First-principles data

Crystal & Space group & Case & Method & Remark & Result \\
\hline
orthorhombic Ta₂NbW₃ & Cmmm & - & r²SCAN & - & D(E) averaged from about 0.2 eV below to about 0.2 eV above EF 0.739 states/eV per atom; isotropically averaged Drude plasma energy 7.484 eV; bulk resistivity × MFP, directional mean 6.848 10⁻¹⁶ Ω m² \\
tetragonal Fe₅Ni & P4/mmm & +1.5% [001] uniaxial strain & SCAN+rVV10 & not the ground state & D(E) averaged from about 0.2 eV below to about 0.2 eV above EF 0.671 states/eV per atom; spin polarization near EF -59.35 %; maximum local spin moment 2.812 Bohr magnetons \\
tetragonal ErIrSi₃ & I4mm & - & PBEsol+U & - & D(E) averaged from about 0.2 eV below to about 0.2 eV above EF 1.041 states/eV per atom; spin polarization near EF -73.32 %; maximum local spin moment 2.356 Bohr magnetons \\
BaMg4GeSi2 & P4/mmm & - & PBEsol & - & D(E) averaged from about 0.2 eV below to about 0.2 eV above EF 0.187 states/eV per atom; VRH shear modulus G 42.80 GPa; aggregate Young's modulus Y (VRH) 101.3 GPa; C11 108.0 GPa; C12 24.03 GPa; C13 28.24 GPa \\